Computed values

Calculations on one impact of a neutral 4 eV Xe atom on bare Pt(111) (incident at 45° from the normal, on a line that passes 1.53 Å from Pt at the top and 1.54 Å from Pt at the top, slab at 0 K, depths below the host's highest atom, negative above it) with r²SCAN molecular dynamics (remark: one trajectory, not a mean) yield a kinetic energy of the substrate at t = 466.3 fs of 0.44 eV. With TASK on r²SCAN geometries, we obtain for Se-doped InP (F-43m, 6.25% of P sites substituted, 1.2×10²¹ cm⁻³) (periodic doping, neutral charge state, lattice vectors held at pristine r2SCAN+rVV10 values, SOC off) (remark: not checked against measurements) a folding-corrected band slope dE/dk at the Fermi surface relative to the undoped band's of 1.01, a fraction of spectral weight remaining in the unfolded band at the Fermi surface (FS) of 86 %, a Se contribution to the band at the Fermi level of 4.8 % and a Fermi-surface band character from the original atom on the dopant site, before substitution of 2.9 %. Calculations on B incorporated on the C sublattice (B(C)) in 4H-SiC (space group #186) (4H, C(k) site, neutral charge state, 1 unpaired electron) with r²SCAN (remark: rough, as its electronic state depends on the k-points; the force constants are rough) yield a radial force constant of the shortest B–Si pair of 13.8 eV/Å², a k_stretch(B–Si) for the 2nd closest Si atom to B of 11.6 eV/Å², a B–Si bond-stretching force constant k (3rd closest Si atom) of 9.3 eV/Å² and a bond-stretching force constant k between B and its 4th closest Si atom of 6.4 eV/Å². With CCSD(T)//PBE0-D3(BJ), we obtain for the gas-phase reaction SbMe2I → SbMe2 + I a bond dissociation enthalpy (BDE) at 298 K of 229.8 kJ mol⁻¹. Calculations on Ag diffusing by the vacancy mechanism in tetragonal WSi2 (space group #139) (occupying the W lattice site, associated with a missing W atom) with optB86b-vdW on r²SCAN geometries (remark: not checked against measurements; an upper bound; activation energies built on it missed their lab check) yield an in-plane migration barrier, (001) plane of 6.64 eV, an upper limit on the migration energy for diffusion in all three dimensions of 7.56 eV and a maximum saddle-point energy of the dopant-moving jumps, with the lowest dopant–vacancy pair as zero of 2.82 eV. Calculations on the etch step (*Si)GeCl3 + H2O(g) → *SiH + GeCl3(OH)(g) (H2O breaking the last Ge-Si back bond) on Si(111) surface with each topmost Si atom bonded to one H atom (computational cell spanning 1.15 nm² in the surface plane) with r²SCAN+rVV10 (remark: its k-points omit Γ, so the gap may be too wide) yield an E_LUMO of the reacted slab (E_vac = 0, any gas product removed) of -3.62 eV. With PBEsol ΔSCF on r²SCAN+rVV10 geometries, we obtain for a surface O atom (bonded to 2 La, and to Hf of the adsorbate; 0.2 Å below the adsorbate-free surface's top heavy atom; one of 2 alike) beside the adsorbed product of the step O-H* + O-Hf(NMe2)3* → (O)2Hf(NMe2)2* + HNMe2 (earlier: Hf(NMe2)4 binds at O-H and loses NMe2 as HNMe2) on hydroxylated hexagonal La2O3(0001) (10.0 OH/nm²) (coverage 0.83 × 10¹⁴ cm⁻²) (remark: its lab check passed, but had no case like this; one of several forms of this termination; the surface is metastable, as it has a lower form; the substrate's O line converged slowly; the product may have lower forms; a little less sure, as it converged slowly) an O 1s binding energy shift relative to the substrate peak of 0.35 eV. With HSE06//r²SCAN+rVV10, we obtain for initially clean amorphous InGaZnO4 with 7.7 O atoms per nm² each replaced by 2 F (simulation cell with a 1.16 nm² cross-section parallel to the surface) (remark: a rebuilt layer, which a real surface needn't reach; one patch of a glass that a learned potential made) a vacuum-referenced VBM of the slab's upper half of -9.29 eV and a LUMO energy of the top half of the slab with respect to the vacuum level of -4.71 eV. Calculations on interstitial hydrogen in amorphous indium gallium zinc oxide (In:Ga:Zn = 4:2:3) (q = -1, hydroxyl site: O coordinated by Zn (2.12 Å), Zn (2.13 Å), In (2.28 Å), next O 2.37 Å away from H) with r²SCAN (remark: a learned potential made the glass; this method's wavenumbers just missed their lab check) yield a harmonic wavenumber of the O–H stretching mode of 3715 cm-1, an oxygen–hydrogen bond length of 0.967 Å and a net Bader charge of H of 0.55 e. With ωB97M-V//r²SCAN+rVV10, we obtain for the reaction AsH3(g) + H* → AsH2* + H2(g) (exchange with a surface group; the two bonds swap partners) at a surface Ge atom on H/Ge(110) (cell cross-section 1.36 nm² parallel to the surface) (remark: not checked against measurements) a surface reaction barrier from the adsorbed reactant, E_act of 2.33 eV, a ΔE‡ measured from the infinitely separated reactants of 2.15 eV, an Eb,rev referenced to the adsorbed products of 2.64 eV and an overall barrier height, largest energy difference between any state and a later, higher one, counting desorption of 2.33 eV. Calculations on Mg on Al's site in Al3Zr (space group I4/mmm) (the 4c Al site, D023 structure) with GGA-PBEsol (remark: not checked against measurements) yield a formation energy relative to the most stable Mg site in the extreme Al-rich limit, where a native defect has zero formation energy of 1.17 eV, a formation energy relative to the most stable Mg site in the extreme Zr-rich limit, where a native defect has zero formation energy of 0.16 eV and a formation energy above that of the most favorable Mg site, for chemical potentials at the middle of their allowed range of 0.16 eV. With PBEsol on HSE06 geometries, we obtain for N incorporated on the O sublattice (N(O)) in monoclinic ZrO2 (charge +2, spin 1/2, on the O site with 3 Zr at a mean 2.09 Å, about C1 symmetry, nucleus: Zr with 7 O at 2.03 to 2.29 Å, 3.12 Å from the atom with the most spin) an e²qQ/h (⁹¹Zr) of -33.5 MHz and a spin-up minus spin-down electron count in the atom's Voronoi cell of 0.014 electrons.